- reconstructed hydroxylated tetragonal SrTiO$_3$(001), SrO-terminated, with OH bridging two Sr and lattice OH, after adsorbing 6.6 HF per nm², removal of one surface atom as TiF4(g), surface area of 1.21 nm² per cell: RPBE//r2SCAN+rVV10 (remark: not checked against measurements; a rebuilt layer, which a real surface needn't reach; an upper bound) removal energy at the easiest site found, with any ligands taken from the surface 3.80 eV
- Cl-substituted H/4H-SiC(000-1) (one H atop each outermost C, 9.2 H per nm² replaced), removal of one surface atom as SiCl(g), surface area of 0.98 nm² per cell: HSE06//r2SCAN+rVV10 (remark: not checked against measurements; a rebuilt layer, which a real surface needn't reach; an upper bound; on the hexagonally stacked one of this polytype's two terraces) removal energy at the easiest site found, with any ligands taken from the surface 6.25 eV